Simulation summary

| formula | case | theory | remark | result |
|---|---|---|---|---|
| bare tungsten(110) | reaction C11H26NSi* + H2O → C11H27NSi + OH* at a full inhibitor layer of (dimethylamino)dimethyl(octyl)silane (bound by SiMe2(nOct)(NMe2) → SiC11H26N* + CH3*; 1.3 per nm²), 1.48 nm² surface unit cell | optB88-vdW//r²SCAN+rVV10 | r2SCAN+rVV10 missed its lab check on layers' densities and losses | reaction energy between isolated reactants and isolated products 1.62 eV; E(separated products) − E(separated reactants), with the surface annealed 1.55 eV |
| TiN(111) surface with 1 ML of NH at the lattice positions of the next N layer | reaction N-H* + Hf(OtBu)4 → N-Hf(OtBu)3* + tBuOH (Hf(OtBu)4 = tetrakis(tert-butoxo)hafnium), 1.47 nm² surface unit cell | r²SCAN+rVV10 | not checked against measurements; the gaseous product is hardly bound there | ΔE, separated reactants → adsorbed products -0.68 eV |
| amorphous HfO2 with 6.7 OH/nm² | reaction Hf(NMe2)4 → HfC8H24N4(H)* (in which the surface's O-H bond parts, with what it took from the surface in brackets; Hf(NMe2)4 = tetrakis(dimethylamido)hafnium) at a full inhibitor layer of phenylphosphonic acid (bound by PhPO3H2 + OH* → PC6H5O3* + H* + H2O; 3.3 per nm²), less one molecule per cell,, supercell area 1.19 nm², p_gas = 10 Pa | transition-state theory on r²SCAN+rVV10 | not checked against measurements; from a constrained structure, not a true saddle; one patch of a glass that a learned potential made; the product can fall back, so it assumes a further step that takes 1 s; the top may be a constrained point on the way into the layer; with estimated vibrations | lg(r_net / s⁻¹) per site, competing pathways excluded, T = 150 °C -8.0; lg(r_net / s⁻¹) per site, competing pathways excluded, T = 250 °C -10.5; lg(r_net / s⁻¹) per site, competing pathways excluded, T = 350 °C -12.1 |
| bare copper(111) | reaction [C12H28NSi]* + HfCp(NMe2)3 → NMe2* + [C12H28NSi]Hf(C5H5)(NMe2)2* (HfCp(NMe2)3 = (cyclopentadienyl)tris(dimethylamido)hafnium) at a full inhibitor layer of (dimethylamino)dimethyl(octyl)silane (bound by SiMe2(nOct)(NMe2) → SiC12H28N* + ½ H2; 1.3 per nm²), 1.48 nm² surface unit cell | r²SCAN+rVV10 | - | min of the two reacting Hf-N distances at the TS 2.39 Å; longer of the two Hf-N distances involved in the reaction at the transition state 2.93 Å; reacting N-Cu distance at the transition state 2.29 Å |
| methyl-terminated amorphous SiO2 with residual OH (2.8 Si-CH3 and 1.4 OH per nm²), a model of SiOCH | reaction O-H* + Ru(acac)2(CO)2 → O-Ru(acac)(CO)2* + Hacac (Ru(acac)2(CO)2 = bis(acetylacetonato)dicarbonylruthenium) at a full inhibitor layer of acetic acid (bound by AcOH + OH* → C2H3O2* + H2O; 0.7 per nm²), 1.45 nm² surface unit cell | HSE06-D3(BJ)//r²SCAN+rVV10 | not checked against measurements; from a constrained structure, not a true saddle; one patch of a glass that a learned potential made; the slab may have a lower form; the top may be a constrained point on the way into the layer | transition-state energy referenced to the reactants at infinite separation 0.99 eV; change in transition-state energy on inhibition, inhibited minus uninhibited, most favourable site on each surface 0.92 eV |
| amorphous Si3N4 with 4.3 NH2 and 4.3 NH per nm² | reaction [C6H5O]* + Hf(NMe2)4 → NMe2* + [C6H5O]Hf(NMe2)3 (Hf(NMe2)4 = tetrakis(dimethylamido)hafnium) at a full inhibitor layer of phenol (bound by phenol → C6H5O* + H*; 1.7 per nm²), less one molecule per cell,, 1.16 nm² cell | HSE06-D3(BJ)//r²SCAN+rVV10 | not checked against measurements; from a constrained structure, not a true saddle; its edge-sharing tetrahedra may be unusually reactive; one patch of a glass that a learned potential made; the slab has a lower form | transition-state energy referenced to the reactants at infinite separation 0.13 eV; ΔE‡ (from the adsorbed state) 1.36 eV |
| hydroxylated hexagonal La2O3(0001), with 10.0 OH per nm² | MoCl5 adsorbed, 1.20 nm² cell | r²SCAN+rVV10 | includes a rearrangement of the surface; the slab has a lower form; the surface has many forms, and lower ones may exist | closest Mo···O contact, Mo of the molecule to O of the surface 1.75 Å; closest Cl···La contact, Cl of the molecule to La of the surface 3.00 Å; closest Cl···H contact, Cl of the molecule to H of the surface 2.16 Å; percentage elongation of the most stretched Mo-Cl bond of the adsorbate 15 %; Bader charge of the adsorbate -0.67 e |
| amorphous Al2O3 with 7.2 OH/nm² | reaction C10H23Si* + H2 → C10H24Si + H* at a full inhibitor layer of (dimethylamino)dimethyl(octyl)silane (bound by SiMe2(nOct)(NMe2) + H* → SiC10H23* + C2H7N; 2.7 per nm²), 1.11 nm² surface unit cell | HSE06-D3(BJ)//r²SCAN+rVV10 | r2SCAN+rVV10 missed its lab check on layers' densities and losses; one patch of a glass that a learned potential made; the slab has a lower form | ΔE, separated reactants → adsorbed products 0.91 eV; reaction energy between isolated reactants and isolated products 2.03 eV; product desorption energy 1.11 eV |